When a Ga atom (neighbours O at 1.83, 1.86 and 1.88 Å; H at 1.56 Å; nearest metal Ga at 2.93 Å; 1.56 Å from the defect) at an O vacancy holding one H (charge -1; as H on metal; the missing O was bonded to 1 In, 2 Ga and 1 Zn; nearest metals Ga at 1.5 Å, Zn at 1.7 Å, In at 2.4 Å, Ga at 2.5 Å and Ga at 2.9 Å) in glassy InGaZnO4 is calculated with HSE06 on r2SCAN geometries (remark: such values missed their lab check; a learned potential made the glass; it may ionize in a larger cell; metals trap two of the electrons, and in HSE06 such forms are almost never as stable as charge +1; the sign means little, as η is near 1), the quadrupole interaction constant C_Q of the ⁷¹Ga nucleus is 11.7 MHz and the η (EFG) is 0.99.